First-principles data

Crystal, Symmetry, Theory, Formation energy [eV/atom], experimental value
aluminate sodalite WAl₆Ca₄O₁₆, I4̄3m, rVV10, -3.11, -
Rb₃Sb₂Br₉, P3̄m1, GGA-PBEsol, -1.13, -
Ru₃Ba₄O₁₀, Cmce, r2SCAN meta-GGA, -2.17, -
Y₅Si₃, P6₃/mcm, BLYP, -0.67, -
CaAl2Si2O7(OH)2·H2O, Cmcm, vdW-DF3-opt2, -2.52, formation enthalpy = -1162.6 kcal/mol for CaAl2Si2O8(H2O)2 (lawsonite)
scheelite-type MoBaO₄, I4₁/a, GGA-PBEsol, -2.60, formation enthalpy = -373.8 kcal/mol (298 K)
FeOCl, Pmmn, r2SCAN+U+rVV10, -1.42, formation enthalpy = -97.65 kcal/mol (298 K)
Pd₃P₂S₈, P3̄m1, HSE06+D3, -0.38, -
Th7Rh3, P63mc, SCAN, -0.64, "formation enthalpy = -757.3 kJ/mol (hexagonal, 298 K)"
delafossite InCuO₂, R3̄m, rVV10, -1.27, -
CeS, Fm3̄m, rev-vdW-DF2, -2.13, "formation enthalpy = -456.5 kJ/mol (cubic, 298 K)"
alpha-Bi2O3, P21/c, HSEsol, -1.17, "formation enthalpy = -577 kJ/mol, or -1.196 eV/atom (298 K)"